Simulation summary

blue gold (AuIn₂), iridium incorporated on the indium sublattice, 1 in 16 / HSE06 (remark: doubtful) / density of states N(E) averaged over approximately EF ± 0.4 eV: 0.325 states/eV per atom